| Compound | Case | Method | Remark | Result |
|---|---|---|---|---|
| a-InGaZnO4 model prepared by cooling at 3 K/ps | O atom (bonded to 2 Ga and 1 Zn; 2.60 Å from the defect) at interstitial H (charge -1; as H on metal; nearest metals Ga at 1.7 Å, Zn at 1.9 Å, Ga at 2.4 Å, Ga at 2.6 Å and Ga at 3.2 Å) | DFT-r2SCAN | not checked against measurements; a learned potential made the glass; usually not the lowest form at this charge; without the cell's charged background, about 0.2 eV higher per unit of positive charge; with the core hole its sign may differ | initial-state ΔBE(O 1s) vs. the O mean in the defect-free film 0.24 eV; O 1s BE shift (initial state only, same atom, defective minus pristine) -0.08 eV |
| α-cristobalite SiO2(101) with a single-silanol density of 4.9 nm⁻² | band of the rock of CH3 bonded to Si (2 modes per cell) at the reacting site after the step O-H* + SiMe2(NMe2)2 → O-SiMe(NMe2)2* + CH4, lateral cell size 1.6 nm² | r2SCAN+rVV10 | such values missed their lab check in r2SCAN+rVV10; the product may have lower forms | minimum harmonic wavenumber among the band's modes 808 1/cm; highest harmonic frequency in the band 818 1/cm |
| Ni-substituted tetragonal MoSi2(112) (Si-terminated, one Si → Ni, site depth 2.5 Å) | - | rev-vdW-DF2 | this method missed its lab check on pure metals | energy of substituting an atom from ferromagnetic solid nickel for silicon, with the removed atom going to solid silicon 1.16 eV; ΔE_seg (this site minus the equivalent site at 4.4 Å depth) -0.55 eV |
| Ge:P (Fd-3m, 3.12 at.% substitutional, N_P = 1.4×10²¹ cm⁻³) | neutral dopants in a periodic supercell, undoped r2SCAN lattice parameters, without SOC, CBM taken at L | LAK on r2SCAN geometries | the same calculation in HSE06 missed its lab check; the Fermi level is uncertain; the sampled k-points may miss some valleys | height of the Fermi level above the valence band top 1.196 eV; increase in the optical gap ΔE_g,opt 0.442 eV |